Q: What does r2SCAN give for Cl replacing Si at the coincidence-lattice interface between Si-terminated CoSi2(111) and β-Si3N4(0001) (most stable solute position, Γ = 1/0.49 atoms/nm², 4:1 interface supercell, twisted by 0°, Si3N4 lattice strained -1.2% and -1.2%) (remark: an idealized interface, with no sites tried inside the Si3N4)?
A: The shortest Cl-Co distance from the solute is 2.17 Å, the shortest Cl-Si distance from the solute is 2.51 Å, the Bader charge of the Cl solute is -0.62 e and the Voronoi volume of the Cl solute is 14.9 Å³.

Task: estimate the r²SCAN+rVV10 result for Cl substituting for Si at the coincidence interface of Si-terminated CoSi2(111) with two sheets of graphene (most stable site, one solute atom per 1.10 nm², matched at 3:7 surface cells, rotated by 10.9°, graphene strained by 0.1% and 0.1%) (remark: an idealized interface, with no sites tried inside the graphene).
Answer: shortest Cl-Co distance from the solute 2.36 Å, shortest Cl-Si distance from the solute 3.05 Å, shortest Cl-C distance from the solute 3.20 Å, Bader charge of the Cl solute -0.52 e and Voronoi volume of the Cl solute 20.5 Å³